When Mg3Cd2ZnSe6 (P-4m2) is calculated with PET-OMat-S (machine-learned potential), the min. optical phonon freq. at Γ (imag. as negative) is 34.87 cm-1, the isotropic average of the lattice thermal conductivity tensor at 300 K is 5.942 W/m-K, the phonon thermal conductivity κ<sub>ph</sub> in the plane normal to c at 300 K is 6.831 W/m-K, the lattice contribution to the c-axis thermal conductivity at 300 K is 4.164 W/m-K and the Tr(κ<sub>L</sub>)/3 at 300 K with zero isotopic mass variance is 6.168 W/m-K.
When In<sub>2</sub>Se<sub>4</sub>Sr (No. 97) is calculated with PET-OMat-S (machine-learned potential), the bulk modulus B<sub>0</sub> is 26 GPa.